Relaxed structures from a DFT study of Ir on Mo's site at the ⟨100⟩ edge dislocation in Mo (Im-3m)

They can include metastable forms and reference structures, such as a clean host or a free molecule. Learned potentials proposed many of the starting structures, and made any amorphous part.

The defect in the dipole's cell (IrMo587), relaxed in PBEsol with the first 382 atoms held:
588
Lattice="33.1361 0 0 0.0801 30.9729 2.2131 0 0 8.8525" pbc="T T T"
Mo 2.434 0.115 2.214
Mo 15.677 0.063 2.215
Mo 5.752 0.269 2.214
Mo 12.323 0.321 2.215
Mo 9.05 0.395 2.215
Mo 17.471 2.063 2.214
Mo 0.67 2.172 2.214
Mo 3.99 2.324 2.214
Mo 14.122 2.3 2.215
Mo 7.349 2.524 2.214
Mo 10.694 2.629 2.215
Mo 22.416 4.029 2.215
Mo 25.617 4.036 2.215
Mo 19.206 4.133 2.215
Mo 28.83 4.128 2.214
Mo 15.973 4.303 2.215
Mo 32.056 4.253 2.214
Mo 2.166 4.386 2.214
Mo 5.458 4.538 2.214
Mo 12.685 4.525 2.216
Mo 8.857 4.796 2.215
Mo 24.039 6.228 2.215
Mo 20.884 6.273 2.215
Mo 27.196 6.273 2.215
Mo 17.724 6.394 2.215
Mo 30.359 6.372 2.214
Mo 0.39 6.494 2.215
Mo 3.573 6.622 2.215
Mo 11.289 6.626 2.218
Mo 14.548 6.554 2.215
Mo 6.757 6.777 2.215
Mo 19.416 8.543 2.215
Mo 22.511 8.459 2.215
Mo 25.614 8.457 2.215
Mo 28.721 8.528 2.214
Mo 31.82 8.642 2.214
Mo 16.344 8.687 2.215
Mo 1.76 8.773 2.214
Mo 13.34 8.846 2.216
Mo 4.787 8.926 2.214
Mo 7.712 9.121 2.216
Mo 10.466 9.086 2.216
Mo 21.018 10.728 2.215
Mo 24.078 10.677 2.214
Mo 27.144 10.715 2.214
Mo 30.202 10.817 2.214
Mo 17.98 10.856 2.215
Mo 0.104 10.951 2.214
Mo 14.979 11.032 2.215
Mo 3.113 11.105 2.214
Mo 12.019 11.245 2.215
Mo 6.087 11.284 2.215
Mo 9.059 11.44 2.216
Mo 22.566 12.93 2.214
Mo 25.606 12.921 2.214
Mo 19.54 13.039 2.215
Mo 28.644 13.005 2.214
Mo 31.664 13.139 2.214
Mo 16.539 13.212 2.215
Mo 1.531 13.295 2.214
Mo 13.554 13.409 2.215
Mo 4.524 13.46 2.214
Mo 7.526 13.598 2.215
Mo 10.556 13.59 2.215
Mo 18.055 15.391 2.215
Mo 33.128 15.487 2.214
Mo 2.993 15.645 2.214
Mo 15.066 15.583 2.214
Mo 6.005 15.781 2.215
Mo 9.036 15.83 2.215
Mo 12.066 15.757 2.214
Mo 1.456 17.835 2.215
Mo 13.58 17.935 2.214
Mo 4.477 17.969 2.215
Mo 10.555 18.044 2.214
Mo 7.514 18.054 2.215
Mo 2.918 20.157 2.215
Mo 12.102 20.246 2.214
Mo 5.977 20.26 2.215
Mo 9.043 20.297 2.214
Mo 4.4 22.446 2.214
Mo 13.705 22.431 2.213
Mo 7.506 22.517 2.214
Mo 10.61 22.515 2.213
Mo 2.761 24.602 2.214
Mo 5.925 24.702 2.214
Mo 9.081 24.747 2.214
Mo 12.236 24.702 2.214
Mo 4.29 26.847 2.214
Mo 13.915 26.841 2.214
Mo 7.504 26.938 2.214
Mo 10.705 26.945 2.214
Mo 2.599 28.945 2.214
Mo 5.874 29.08 2.214
Mo 12.366 29.101 2.214
Mo 9.124 29.161 2.214
Mo 0.778 0.038 4.427
Mo 4.091 0.192 4.427
Mo 13.983 0.196 4.428
Mo 7.407 0.346 4.428
Mo 10.68 0.395 4.428
Mo 32.161 2.1 4.427
Mo 2.322 2.247 4.427
Mo 15.801 2.174 4.428
Mo 5.661 2.414 4.427
Mo 12.339 2.514 4.428
Mo 9 2.595 4.428
Mo 20.811 4.069 4.428
Mo 27.222 4.077 4.428
Mo 17.583 4.215 4.428
Mo 30.44 4.188 4.428
Mo 0.538 4.319 4.428
Mo 14.342 4.405 4.428
Mo 3.791 4.456 4.427
Mo 7.144 4.661 4.428
Mo 10.455 4.899 4.429
Mo 22.459 6.238 4.428
Mo 25.615 6.241 4.428
Mo 19.301 6.326 4.428
Mo 28.774 6.317 4.427
Mo 31.938 6.432 4.428
Mo 16.128 6.475 4.428
Mo 1.97 6.557 4.427
Mo 12.932 6.615 4.43
Mo 5.148 6.69 4.428
Mo 8.415 6.878 4.427
Mo 24.06 8.447 4.428
Mo 20.96 8.493 4.428
Mo 27.167 8.486 4.428
Mo 17.872 8.609 4.428
Mo 30.271 8.582 4.427
Mo 0.225 8.705 4.427
Mo 3.281 8.844 4.428
Mo 14.824 8.769 4.429
Mo 11.86 8.926 4.429
Mo 6.259 9.002 4.428
Mo 9.098 9.301 4.43
Mo 22.546 10.692 4.428
Mo 25.611 10.685 4.427
Mo 19.496 10.786 4.428
Mo 28.675 10.76 4.427
Mo 16.474 10.94 4.428
Mo 31.725 10.88 4.427
Mo 1.613 11.026 4.427
Mo 13.495 11.123 4.428
Mo 4.602 11.191 4.428
Mo 7.555 11.398 4.428
Mo 10.557 11.389 4.429
Mo 24.086 12.912 4.427
Mo 21.05 12.973 4.428
Mo 27.127 12.953 4.427
Mo 18.036 13.118 4.428
Mo 30.156 13.068 4.427
Mo 0.031 13.216 4.427
Mo 15.046 13.31 4.428
Mo 3.028 13.378 4.427
Mo 6.022 13.54 4.428
Mo 12.062 13.508 4.428
Mo 9.043 13.622 4.428
Mo 31.628 15.407 4.428
Mo 16.56 15.487 4.427
Mo 1.492 15.567 4.427
Mo 4.498 15.715 4.428
Mo 13.567 15.676 4.427
Mo 7.518 15.821 4.428
Mo 10.553 15.811 4.428
Mo 2.965 17.906 4.428
Mo 15.084 17.856 4.427
Mo 5.994 18.022 4.428
Mo 12.071 18.002 4.427
Mo 9.035 18.062 4.428
Mo 4.446 20.214 4.428
Mo 13.624 20.189 4.427
Mo 7.51 20.289 4.427
Mo 10.575 20.283 4.427
Mo 2.85 22.392 4.428
Mo 5.954 22.488 4.427
Mo 9.06 22.527 4.427
Mo 12.161 22.481 4.427
Mo 13.82 24.648 4.426
Mo 4.346 24.657 4.427
Mo 7.506 24.734 4.427
Mo 10.661 24.736 4.427
Mo 2.68 26.786 4.427
Mo 5.898 26.898 4.427
Mo 12.31 26.905 4.427
Mo 9.107 26.956 4.427
Mo 4.24 29.016 4.427
Mo 14.005 29.014 4.428
Mo 7.503 29.132 4.427
Mo 10.745 29.151 4.428
Mo 2.434 0.115 6.641
Mo 15.677 0.063 6.641
Mo 5.753 0.269 6.64
Mo 12.323 0.321 6.641
Mo 9.05 0.395 6.641
Mo 17.471 2.063 6.641
Mo 0.67 2.172 6.641
Mo 3.99 2.324 6.64
Mo 14.122 2.3 6.641
Mo 7.349 2.524 6.641
Mo 10.694 2.629 6.641
Mo 22.416 4.029 6.641
Mo 25.617 4.036 6.641
Mo 19.206 4.133 6.641
Mo 28.83 4.128 6.641
Mo 15.973 4.303 6.641
Mo 32.056 4.253 6.641
Mo 2.166 4.386 6.641
Mo 5.458 4.538 6.64
Mo 12.685 4.525 6.642
Mo 8.857 4.797 6.641
Mo 24.039 6.228 6.641
Mo 20.884 6.273 6.641
Mo 27.196 6.273 6.641
Mo 17.724 6.394 6.641
Mo 30.359 6.372 6.64
Mo 0.39 6.494 6.641
Mo 3.573 6.622 6.641
Mo 11.289 6.626 6.643
Mo 14.548 6.554 6.642
Mo 6.757 6.777 6.641
Mo 19.416 8.543 6.641
Mo 22.511 8.459 6.641
Mo 25.614 8.457 6.641
Mo 28.721 8.528 6.641
Mo 31.82 8.642 6.64
Mo 16.344 8.687 6.642
Mo 1.76 8.773 6.64
Mo 13.34 8.846 6.643
Mo 4.787 8.926 6.641
Mo 7.712 9.121 6.642
Mo 10.466 9.086 6.643
Mo 21.018 10.728 6.641
Mo 24.078 10.677 6.641
Mo 27.144 10.715 6.64
Mo 30.202 10.817 6.64
Mo 17.98 10.856 6.641
Mo 0.104 10.951 6.64
Mo 14.979 11.032 6.641
Mo 3.113 11.105 6.64
Mo 12.019 11.245 6.641
Mo 6.087 11.284 6.641
Mo 9.059 11.44 6.642
Mo 22.566 12.93 6.641
Mo 25.606 12.921 6.64
Mo 19.54 13.039 6.641
Mo 28.644 13.005 6.64
Mo 31.664 13.139 6.64
Mo 16.539 13.212 6.641
Mo 1.531 13.295 6.64
Mo 13.554 13.409 6.641
Mo 4.524 13.46 6.64
Mo 7.526 13.598 6.641
Mo 10.556 13.59 6.641
Mo 18.055 15.391 6.641
Mo 33.128 15.487 6.64
Mo 2.993 15.645 6.641
Mo 15.066 15.583 6.64
Mo 6.005 15.781 6.641
Mo 9.036 15.83 6.641
Mo 12.066 15.757 6.641
Mo 1.456 17.835 6.641
Mo 13.58 17.935 6.64
Mo 4.477 17.969 6.641
Mo 10.555 18.044 6.64
Mo 7.514 18.054 6.641
Mo 2.918 20.157 6.641
Mo 12.102 20.246 6.64
Mo 5.977 20.26 6.641
Mo 9.043 20.297 6.64
Mo 4.4 22.446 6.641
Mo 13.705 22.431 6.64
Mo 7.506 22.517 6.64
Mo 10.61 22.515 6.64
Mo 2.761 24.602 6.641
Mo 5.925 24.702 6.64
Mo 9.081 24.747 6.64
Mo 12.236 24.702 6.64
Mo 4.29 26.847 6.64
Mo 13.915 26.841 6.64
Mo 7.504 26.938 6.64
Mo 10.705 26.945 6.64
Mo 2.599 28.945 6.64
Mo 5.874 29.08 6.64
Mo 12.366 29.101 6.641
Mo 9.124 29.161 6.64
Mo 0.778 0.038 8.854
Mo 4.091 0.192 8.854
Mo 13.983 0.196 8.854
Mo 7.407 0.346 8.854
Mo 10.68 0.395 8.855
Mo 32.161 2.1 8.854
Mo 2.322 2.247 8.854
Mo 15.801 2.174 8.855
Mo 5.661 2.414 8.854
Mo 12.339 2.514 8.855
Mo 9 2.595 8.855
Mo 20.811 4.069 8.854
Mo 27.222 4.077 8.854
Mo 17.583 4.215 8.854
Mo 30.44 4.188 8.854
Mo 0.538 4.319 8.854
Mo 14.341 4.405 8.855
Mo 3.791 4.456 8.854
Mo 7.144 4.661 8.855
Mo 10.456 4.897 8.856
Mo 22.459 6.238 8.855
Mo 25.615 6.241 8.855
Mo 19.301 6.326 8.855
Mo 28.774 6.317 8.854
Mo 31.938 6.432 8.855
Mo 16.128 6.475 8.855
Mo 1.97 6.557 8.854
Mo 12.932 6.615 8.857
Mo 5.148 6.69 8.855
Mo 8.415 6.878 8.854
Mo 24.06 8.447 8.855
Mo 20.96 8.493 8.855
Mo 27.167 8.486 8.854
Mo 17.872 8.609 8.855
Mo 30.271 8.582 8.854
Mo 0.225 8.705 8.854
Mo 3.281 8.844 8.854
Mo 14.824 8.769 8.856
Mo 11.86 8.926 8.856
Mo 6.259 9.002 8.855
Mo 9.098 9.301 8.856
Mo 22.546 10.692 8.854
Mo 25.611 10.685 8.854
Mo 19.496 10.786 8.855
Mo 28.675 10.76 8.854
Mo 16.474 10.94 8.855
Mo 31.725 10.88 8.854
Mo 1.613 11.026 8.854
Mo 13.495 11.123 8.855
Mo 4.602 11.192 8.854
Mo 7.555 11.398 8.854
Mo 10.557 11.389 8.855
Mo 24.086 12.912 8.854
Mo 21.05 12.973 8.854
Mo 27.127 12.953 8.854
Mo 18.036 13.118 8.855
Mo 30.156 13.068 8.854
Mo 0.031 13.216 8.854
Mo 15.046 13.31 8.855
Mo 3.028 13.378 8.854
Mo 6.022 13.54 8.855
Mo 12.062 13.508 8.855
Mo 9.043 13.622 8.855
Mo 31.628 15.407 8.854
Mo 16.56 15.487 8.854
Mo 1.492 15.567 8.854
Mo 4.498 15.715 8.855
Mo 13.567 15.676 8.854
Mo 7.518 15.821 8.855
Mo 10.553 15.811 8.854
Mo 2.965 17.906 8.854
Mo 15.084 17.856 8.854
Mo 5.994 18.022 8.855
Mo 12.071 18.002 8.854
Mo 9.035 18.062 8.854
Mo 4.446 20.214 8.854
Mo 13.624 20.189 8.854
Mo 7.51 20.289 8.854
Mo 10.575 20.283 8.854
Mo 2.85 22.392 8.854
Mo 5.954 22.488 8.854
Mo 9.06 22.527 8.854
Mo 12.161 22.481 8.854
Mo 13.82 24.648 8.853
Mo 4.346 24.657 8.854
Mo 7.506 24.734 8.854
Mo 10.661 24.736 8.853
Mo 2.68 26.786 8.854
Mo 5.898 26.898 8.854
Mo 12.31 26.905 8.854
Mo 9.107 26.956 8.854
Mo 4.24 29.016 8.854
Mo 14.005 29.014 8.854
Mo 7.503 29.132 8.854
Mo 10.745 29.151 8.854
Mo 24.003 1.812 2.215
Mo 20.757 1.889 2.214
Mo 27.245 1.886 2.215
Mo 30.517 2.025 2.214
Mo 24.086 15.147 2.212
Mo 21.058 15.221 2.211
Mo 27.115 15.197 2.21
Mo 30.127 15.329 2.215
Mo 22.572 17.392 2.208
Mo 25.594 17.383 2.211
Mo 28.596 17.512 2.211
Mo 19.571 17.559 2.212
Mo 31.59 17.676 2.214
Mo 16.582 17.76 2.214
Mo 24.074 19.56 2.193
Mo 21.107 19.705 2.212
Mo 27.042 19.681 2.22
Mo 18.144 19.933 2.212
Mo 30.009 19.864 2.213
Mo 33.016 20.022 2.216
Mo 15.14 20.117 2.214
Mo 22.675 21.836 2.206
Mo 25.439 21.832 2.23
Mo 28.339 22.048 2.218
Mo 19.792 22.102 2.215
Mo 31.36 22.198 2.215
Mo 1.302 22.332 2.216
Mo 16.778 22.282 2.214
Mo 21.831 24.224 2.171
Mo 26.292 24.194 2.156
Mo 29.547 24.344 2.216
Mo 18.578 24.408 2.217
Mo 32.727 24.478 2.216
Mo 15.4 24.578 2.214
Mo 24.033 26.153 2.199
Mo 20.477 26.423 2.224
Mo 27.67 26.407 2.216
Mo 30.949 26.581 2.217
Mo 1.061 26.721 2.214
Mo 17.169 26.663 2.218
Mo 22.394 28.4 2.215
Mo 25.732 28.394 2.201
Mo 29.118 28.637 2.214
Mo 19.011 28.678 2.215
Mo 32.441 28.8 2.214
Mo 15.658 28.907 2.215
Mo 24.073 30.574 2.213
Mo 20.788 30.691 2.22
Mo 27.353 30.683 2.216
Mo 17.439 30.913 2.215
Mo 30.675 30.854 2.215
Mo 22.382 1.832 4.428
Mo 25.62 1.832 4.428
Mo 19.114 1.97 4.425
Mo 28.876 1.952 4.427
Mo 24.017 4.019 4.428
Mo 22.57 15.166 4.427
Mo 25.603 15.155 4.427
Mo 19.555 15.295 4.428
Mo 28.623 15.257 4.427
Mo 24.082 17.362 4.427
Mo 27.1 17.431 4.427
Mo 21.064 17.459 4.427
Mo 30.093 17.594 4.428
Mo 18.077 17.659 4.427
Mo 33.09 17.757 4.428
Mo 22.577 19.571 4.426
Mo 25.568 19.571 4.427
Mo 19.633 19.836 4.427
Mo 28.521 19.78 4.428
Mo 31.509 19.945 4.428
Mo 16.648 20.03 4.427
Mo 1.397 20.092 4.428
Mo 24.028 21.695 4.426
Mo 21.266 22.008 4.425
Mo 26.86 21.977 4.427
Mo 29.835 22.127 4.428
Mo 18.296 22.19 4.426
Mo 32.893 22.268 4.428
Mo 15.248 22.364 4.427
Mo 24.652 24.148 4.426
Mo 20.19 24.309 4.425
Mo 27.926 24.279 4.428
Mo 31.133 24.415 4.428
Mo 1.178 24.542 4.427
Mo 17.001 24.496 4.427
Mo 22.403 26.194 4.428
Mo 25.942 26.294 4.427
Mo 29.314 26.506 4.428
Mo 18.825 26.559 4.427
Mo 32.579 26.654 4.427
Mo 15.542 26.757 4.427
Mo 24.074 28.359 4.427
Mo 20.743 28.514 4.427
Mo 27.435 28.534 4.428
Mo 30.787 28.721 4.428
Mo 17.33 28.795 4.427
Mo 0.955 28.874 4.427
Mo 22.438 30.605 4.427
Mo 25.706 30.599 4.428
Mo 19.127 30.793 4.427
Mo 29.014 30.768 4.428
Mo 32.337 30.934 4.427
Mo 24.003 1.813 6.641
Mo 20.755 1.889 6.641
Mo 27.245 1.886 6.641
Mo 30.516 2.024 6.641
Mo 24.086 15.147 6.641
Mo 21.059 15.221 6.643
Mo 27.115 15.197 6.644
Mo 30.127 15.329 6.64
Mo 22.572 17.393 6.645
Mo 25.594 17.382 6.643
Mo 28.596 17.512 6.644
Mo 19.571 17.559 6.642
Mo 31.59 17.677 6.641
Mo 16.582 17.761 6.641
Mo 21.107 19.705 6.64
Mo 27.042 19.681 6.634
Mo 18.144 19.932 6.641
Mo 30.01 19.864 6.643
Mo 33.017 20.022 6.64
Mo 15.14 20.117 6.639
Mo 22.675 21.834 6.645
Mo 25.439 21.832 6.623
Mo 28.339 22.048 6.637
Mo 19.793 22.103 6.636
Mo 31.36 22.197 6.64
Mo 1.301 22.332 6.64
Mo 16.778 22.282 6.639
Mo 29.546 24.343 6.638
Mo 18.578 24.408 6.636
Mo 32.727 24.478 6.639
Mo 15.401 24.578 6.639
Mo 20.476 26.423 6.629
Mo 27.669 26.407 6.639
Mo 30.948 26.581 6.638
Mo 1.061 26.721 6.641
Mo 17.168 26.663 6.636
Mo 22.394 28.4 6.639
Mo 29.119 28.637 6.641
Mo 19.011 28.678 6.639
Mo 32.441 28.799 6.641
Mo 15.658 28.907 6.64
Mo 24.073 30.573 6.643
Mo 20.788 30.691 6.634
Mo 27.354 30.683 6.64
Mo 17.44 30.913 6.64
Mo 30.675 30.854 6.64
Mo 24.074 19.56 6.66
Mo 21.834 24.225 6.68
Mo 26.292 24.193 6.698
Mo 24.041 26.154 6.656
Mo 25.733 28.395 6.655
Mo 22.382 1.832 8.853
Mo 25.621 1.832 8.854
Mo 19.114 1.97 8.855
Mo 28.876 1.952 8.855
Mo 24.017 4.019 8.854
Mo 22.57 15.17 8.854
Mo 25.603 15.16 8.853
Mo 19.555 15.295 8.854
Mo 28.623 15.256 8.853
Mo 24.082 17.366 8.853
Mo 27.095 17.448 8.853
Mo 21.07 17.475 8.853
Mo 30.091 17.594 8.854
Mo 18.077 17.658 8.853
Mo 33.089 17.759 8.855
Mo 22.611 19.647 8.852
Mo 25.541 19.63 8.853
Mo 19.633 19.829 8.853
Mo 28.518 19.78 8.853
Mo 31.508 19.947 8.854
Mo 16.648 20.031 8.853
Mo 1.397 20.093 8.854
Mo 26.863 21.94 8.853
Mo 21.285 21.975 8.851
Mo 29.845 22.118 8.854
Mo 18.301 22.189 8.852
Mo 24.082 22.186 8.852
Mo 32.897 22.268 8.854
Mo 15.248 22.363 8.853
Mo 28.008 24.249 8.854
Mo 20.152 24.288 8.852
Mo 31.153 24.41 8.854
Mo 1.182 24.541 8.853
Mo 16.993 24.494 8.853
Ir 24.072 24.67 8.853
Mo 22.06 26.282 8.851
Mo 26.091 26.257 8.855
Mo 29.336 26.505 8.854
Mo 18.806 26.559 8.853
Mo 32.581 26.653 8.854
Mo 15.541 26.758 8.853
Mo 24.064 28.342 8.854
Mo 27.461 28.542 8.854
Mo 20.675 28.561 8.853
Mo 30.792 28.723 8.854
Mo 17.323 28.797 8.854
Mo 0.957 28.874 8.854
Mo 22.438 30.604 8.854
Mo 25.708 30.601 8.854
Mo 19.118 30.803 8.853
Mo 29.015 30.773 8.854
Mo 32.337 30.934 8.854
